Calculated properties

compound & space group & case & theory & remark & result & measured \\
\hline
WHfO$_5$ & Pm, monoclinic & - & GGA-PBE & - & unit cell dimension a 3.911 Å; cell length b 3.812 Å; unit cell dimension c 6.642 Å; density 7.513 g cm⁻³; nearest-neighbor distance averaged over all atoms 1.899 Å; mean nearest-neighbour (NN) distance of hafnium for a coordination number of 5 2.060 Å & - \\
HfSrO$_3$ & Imma, orthorhombic & - & GGA-PBEsol & doubtful: it includes the strain energy of another functional's geometry & enthalpy of formation -3.5 eV per atom & HfSrO3 (monoclinic): formation enthalpy -3.6972 eV/atom (298 K) \\
GaLiS$_2$ & P$\bar{3}$m1, trigonal & (10$\bar{1}$0) surface, 12.2 Å film & PW91 & doubtful: it includes the strain energy of another functional's geometry & γ$_{surf}$ 0.4 J/m2 & - \\
rutile RuO$_2$ & - & (001) surface, 7.7 Å film & LDA & doubtful: it includes the strain energy of another functional's geometry & γ$_{surf}$ 2.3 J/m2 & - \\